Hf2TaC2N (Imm2)
functional: DFT (PBEsol)
computed E_g: 0.00 eV

rock-salt TaC
functional: r2SCAN meta-GGA
computed E_g: 0.00 eV

Ga5AlB2N8 (P3m1), at 12 GPa
functional: AM05
computed E_g: 3.05 eV

AlGaTe2 (Cm)
functional: mBJ
computed E_g: 1.38 eV

Cd7BeS6Se2 (P3m1), +1% biaxial strain in the (11-20) plane
functional: HSE06 hybrid DFT
computed E_g: 1.58 eV

C18H8Se4 (P21/c), on the lattice of C18H8S4
functional: DSH
computed E_g: 3.06 eV

Fe6Cu3PdNi2 (P4/mmm)
functional: HSE06 hybrid DFT
computed E_g: 0.00 eV

CaSnC2O6 (R-3), +3% biaxial strain in the (0001) plane
functional: DFT-LDA
computed E_g: 3.52 eV